Simulation summary

monoclinic Mo4SSe6Te (Pm), neutral Mo-site vacancy (site 3 of 4), supercell of 24 atoms; PBEsol+DMFT; highest long-lived on-site d-electron moment in the paramagnetic (PM) phase 0.182 μB; max. instantaneous d moment 1.779 μB
rhombohedral SrGe2As2 (R-3m); MGGAC (remark: doubtful: the gap is so narrow that the bands may be inverted); CBM effective mass 0.25 m_0
monoclinic YSc3Al4O12 (Pm); rMS-RPBEl; theoretical band gap 5.03 eV
monoclinic Mo3S5Te (Cm); r2SCAN+D3(BJ); reciprocal of the direction-averaged inverse hole effective mass 0.879 m_0